First-principles data

According to MACE-MPA-0 (machine-learned potential), a 2D form of Sb4SeS5 has an enthalpy of mixing from the two-dimensional end members Sb2Se3 and Sb2S3 of the same structure type of 13.23 meV per atom.